DFT results

formula & space group & functional & remark & highest-frequency Γ mode without LO–TO splitting [cm-1] \\
\hline
ordered LiTa0.5Nb0.5O3 & R-3, #148 & PET-OMat-S (machine-learned potential) & without LO-TO splitting & 866 \\